First-principles data

Calculations on Hf₂NO in R3̄m with TPSS yield a density of states within about 0.2 eV of the Fermi level of 0.401 states/eV per atom and a mean Fermi velocity of 7.011 10⁵ m/s.
Calculations on L12 Au₃Pt with PBEsol (remark: doubtful: the k-mesh, or the interpolation on it, may be too coarse) yield a density of states within about 0.2 eV of the Fermi level of 0.473 states/eV per atom and a mean Fermi velocity of 6.850 10⁵ m/s.
With PBEsol, we obtain for NiCo₃Si₂ in Amm2 a density of states within about 0.2 eV of the Fermi level of 0.870 states/eV per atom, a spin polarisation near the Fermi level of -26.66 % and a largest spin moment on one atom of 0.685 μB.
Calculations on VZnNa₂O₄ in P6̄m2 with PBE yield a density of states within about 0.2 eV of the Fermi level of 0.159 states/eV per atom.
Calculations on Ba2CuWO6 in Fm-3m with PBEsol yield a density of states within about 0.2 eV of the Fermi level of 0.210 states/eV per atom, a spin polarisation near the Fermi level of -86.61 % and a largest spin moment on one atom of 0.612 μB.
Calculations on NbHfGe₄ in F222 (biaxially strained by -3% in the (001) plane) with PBE yield a density of states within about 0.2 eV of the Fermi level of 0.296 states/eV per atom, an energy relative to the unstrained cell of 25.01 meV/atom and a mean in-plane stress, positive in tension of -8.360 GPa.
Calculations on Bi₂Au₃ in P3̄m1 with rSCAN yield a density of states within about 0.2 eV of the Fermi level of 0.459 states/eV per atom.
Calculations on MnCoP in P6̄2m with PBE yield a density of states within about 0.2 eV of the Fermi level of 0.521 states/eV per atom, a spin polarisation near the Fermi level of -34.52 % and a largest spin moment on one atom of 2.732 μB.